[PBE+D3(BJ)] ordered Mg₀.₂₅Zn₀.₇₅O (P3m1, No. 156), -1.2% (0001) biaxial strain: average electron effective mass = 0.22 m₀
[r2SCAN] Ba₂Bi₂Mn₂O (P6₃/mmc, No. 194) (remark: not the ground state): net magnetization = 1.42 μB/atom
[PBEsol] FeMnNi₆ (P4/mmm, No. 123), -3.6% (001) biaxial strain: net magnetization = 1.17 μB/atom
[LDA] Cd₂SeTe₄Zn₃ (Imm2, No. 44): V/N = 28.3 A^3/atom
[MACE-MPA-0 (machine-learned potential)] CaO₂STi (P3m1, No. 156): bulk modulus K = 109 GPa
[PBEsol] ordered Ta₀.₅Nb₀.₅N (P6̄, No. 174): formation energy = -1.34 eV per atom
[PBEsol] double perovskite AgAsBr₆Cs₂: directional harmonic mean hole mass ⟨1/mh*⟩⁻¹ = 0.321 m₀, Voigt–Reuss–Hill shear modulus = 12.18 GPa, Young's modulus E in the Hill approximation = 32.15 GPa, c11 = 50.60 GPa, c12 = 19.30 GPa
[optB88-vdW] ZrSi3O8 (P-4m2): calculated Eg = 3.52 eV